First-principles data

With r2SCAN, we obtain for ordered Rb0.5K0.5TlPb (space group P4mm, no. 99) a density of states at the Fermi level with spin-orbit coupling of 0.31 per eV per atom. Calculations on Au3PtBa2Sb4 (space group P-4m2, no. 115) with r2SCAN+rVV10 yield a density of states at the Fermi level with spin-orbit coupling of 0.39 per eV per atom. Calculations on Au5Pt5Sr2 (space group Pmmm, no. 47) with r2SCAN yield a density of states at the Fermi level with spin-orbit coupling of 0.42 per eV per atom. With r2SCAN+rVV10, we obtain for BiLa6Sb3As2 (space group C2/m, no. 12) a density of states at the Fermi level with spin-orbit coupling of 0.10 per eV per atom. With r2SCAN, we obtain for SnCuLa (space group F-43m, no. 216) a density of states at the Fermi level with spin-orbit coupling of 0.07 per eV per atom. Calculations on Bi2Ag2Ba (space group P4/nmm, no. 129) with r2SCAN+rVV10 yield a density of states at the Fermi level with spin-orbit coupling of 0.31 per eV per atom. Calculations on AuRhHf2 (space group C2/m, no. 12) with r2SCAN yield a density of states at the Fermi level with spin-orbit coupling of 0.52 per eV per atom. With r2SCAN+rVV10, we obtain for BaAuTe2 (space group I-42d) a density of states at the Fermi level with spin-orbit coupling of 0.22 per eV per atom. With r2SCAN, we obtain for BaAg2GaSn (space group Imm2) a density of states at the Fermi level with spin-orbit coupling of 0.34 per eV per atom. Calculations on Tl3Cu2NiBr9 (space group P-3m1) with r2SCAN+U+rVV10 yield a density of states at the Fermi level with spin-orbit coupling of 0.27 per eV per atom. With r2SCAN, we obtain for MgIr2Al2 (space group P4/mbm) a density of states at the Fermi level with spin-orbit coupling of 0.26 per eV per atom and a SOC-corrected cohesive energy of 5.10 eV/atom. With r2SCAN, we obtain for AuPtLa4 (space group P21/m, no. 11) a density of states at the Fermi level with spin-orbit coupling of 0.96 per eV per atom. With r2SCAN, we obtain for NiTi3Zr3Sb2 (space group P-62m, no. 189) a density of states at the Fermi level with spin-orbit coupling of 0.56 per eV per atom. Calculations on Ta5Te8 (space group C2/m, no. 12) with r2SCAN+rVV10 yield a density of states at the Fermi level with spin-orbit coupling of 0.40 per eV per atom. With r2SCAN, we obtain for barium bismuth oxide (space group R-3, no. 148) a density of states at the Fermi level with spin-orbit coupling of 0.05 per eV per atom. With r2SCAN, we obtain for Nb2Hf3B6 (space group Cmmm, no. 65) a density of states at the Fermi level with spin-orbit coupling of 0.25 per eV per atom and a SOC-corrected cohesive energy of 7.06 eV/atom. With r2SCAN, we obtain for PtPd3Si2 (space group Pmc21, no. 26) a density of states at the Fermi level with spin-orbit coupling of 0.18 per eV per atom. Calculations on ZnAuScCa (space group P4mm, no. 99) with r2SCAN yield a density of states at the Fermi level with spin-orbit coupling of 0.59 per eV per atom. With r2SCAN+U, we obtain for MnBiO4 (space group Cmmm, no. 65) a density of states at the Fermi level with spin-orbit coupling of 0.10 per eV per atom. Calculations on Au2AgCu (space group P4/mmm, no. 123) with r2SCAN yield a density of states at the Fermi level with spin-orbit coupling of 0.28 per eV per atom.